Calculated properties

Crystal	Symmetry	Case	Functional	Remark	Minimum principal value of the onsite force-constant tensor Φ$_{ii}$ of the hydrogen atom [eV/Å²]	on-site IFC of H (intermediate axis) [eV/Å²]	Maximum principal value of the onsite force-constant tensor Φ$_{ii}$ of the hydrogen atom [eV/Å²]
B3 AlAs	-	interstitial H, charge state -1	GGA-PBEsol	-	2.0	3.1	3.9
corundum-type Ga$_{2}$O$_{3}$	-	interstitial H, charge state +1	r²SCAN	-	2.8	5.8	36.3
alpha-Al$_{2}$O$_{3}$	R$\bar{3}$c	interstitial H, charge state +1	HSE	-	2.9	6.1	35.9
cubic AlSb	-	H substituting for Sb, charge state -2, H relaxed off-center, resembling an interstitial–vacancy pair	HSE	from a small supercell, whose images affect the defect strongly; rough, as an atom is too loosely held to be harmonic	0.8	0.8	10.2
2H-AlN	-	H substituting for N, charge state 0, optimized geometry with off-center H, similar to an interstitial-vacancy complex	r²SCAN	-	3.8	4.4	17.9
zinc-blende GaP	F-43m	H on P's site, charge +2, H relaxed off the site	GGA-PBEsol	rough, as an atom is too loosely held to be harmonic	0.8	0.8	7.7
zinc-blende InP	-	interstitial H, charge state +1	GGA-PBEsol	rough, as an atom is too loosely held to be harmonic	0.5	0.5	18.5
beta-N$_{4}$Si$_{3}$	-	interstitial H, charge state +1	r²SCAN	-	6.7	6.7	20.2
wurtzite BeO	P63mc	interstitial H, charge +1	HSE	its small supercell probably lowers the symmetry; rough, as an atom is too loosely held to be harmonic	1.3	1.3	56.0
wurtzite ZnO	P63mc	interstitial H, charge +1	GGA-PBEsol	its small supercell probably lowers the symmetry; rough, as an atom is too loosely held to be harmonic	1.2	1.2	44.6
cubic AsB	F$\bar{4}$3m	interstitial H, charge state -1	GGA-PBEsol	from a small supercell, whose images affect the defect strongly	4.6	4.6	17.3
zinc-blende AlP	-	H substituting for P, q = +2, with off-site relaxation of the hydrogen atom	HSE	-	1.8	2.1	2.6